formula & system & theory & remark & initial-state contribution to the defect-induced N 1s binding-energy shift of an atom 0.0 Å from the defect's center [eV] & initial-state contribution to the defect-induced Si 2p binding-energy shift of an atom 1.8 Å from the defect's center [eV] & initial-state contribution to the defect-induced Al 2p binding-energy shift of an atom 1.9 Å from the defect's center [eV] & initial-state contribution to the defect-induced Ga 2p binding-energy shift of an atom 2.0 Å from the defect's center [eV] & initial-state contribution to the defect-induced Ga 2p binding-energy shift of an atom 2.1 Å from the defect's center [eV] & initial-state contribution to the defect-induced N 1s binding-energy shift of an atom 2.8 Å from the defect's center [eV] \\
\hline
Al0.25Ga0.75N capped with Si3N4 on its polar surfaces & N dangling bond (backed by two Ga and one Al) (charge +1; 0.6 Å into the Al0.25Ga0.75N from the interface at the N face (000-1) of Al0.25Ga0.75N; nearest its centre are N at 0.0 Å, Si at 1.8 Å and Al at 1.9 Å) in a stack & PBEsol on HSE06 geometries & atoms' shifts narrowly missed their lab check; one small model of the interface; the defect has rebonded away from its first site & 0.56 & 0.71 & 0.32 & 0.44 & 0.44 & 0.32 \\